First-principles data

- amorphous InGaZnO_x (In/Ga/Zn molar ratio 1/3/2), O atom (bonded to 2 Ga and 1 Zn; 3.08 Å from the defect) at an O vacancy holding one H (charge -1; as H on metal; the missing O was bonded to 3 Ga; nearest metals Ga at 1.6 Å, Ga at 1.8 Å, Ga at 2.1 Å, Ga at 3.4 Å and Ga at 3.6 Å): DFT (r2SCAN) (remark: such values missed their lab check; a learned potential made the glass; metals trap two of the electrons, and in HSE06 such forms are almost never as stable as charge +1) ¹⁷O QCC (C_Q) 5.97 MHz, asymmetry η_Q of the quadrupole coupling tensor 0.70
- hydroxyl-terminated MgO(111) with 13.1 bridging OH groups per square nanometer, C atom (in C6H6N; bonded to N and 2 C) of the adsorbed product of the step OH* + aniline → NHPh* + H2O, 1.09 nm⁻² coverage: PBEsol ΔSCF on r2SCAN+rVV10 geometries (remark: the product may have lower forms) C 1s XPS peak position on a binding-energy scale zeroed at the adsorbate-free surface's vacuum level and calibrated with one measured line 288.42 eV
- OH adsorbed on amorphous SiO2 with 4.1 Si-CH3 per nm², coverage 0.69 per nm², intact: HSE06-D3//r2SCAN+rVV10 (remark: not checked against measurements; one small patch, and a learned potential made the glass; at best metastable, as a reacted form is lower in r2SCAN+rVV10; a bond of the surface opens) E_ads (negative for stable adsorption) -1.35 eV
- solution equilibrium F^- + [AlF5(H2O)]^2- <=> [AlF6]^3- + H2O with water as the solvent: PBE0-D3(BJ)/SMD//B3LYP-D4 with 12 explicit outer waters (remark: the same calculation in ωB97M-V/SMD missed its lab check; the method's mean absolute error on like measurements is 2.2 log units) lg K for complex formation at 25 °C -0.3